First-principles data

We ran r²SCAN on Sb_In in cubic indium oxide (+2 charge state, on the S6 indium site) and found that its minimum principal value of the onsite force-constant tensor Φii of the antimony atom is 26.9 eV/Å², its on-site IFC of Sb (intermediate axis) is 36.7 eV/Å² and its on-site force constant of Sb along the stiffest direction is 36.7 eV/Å².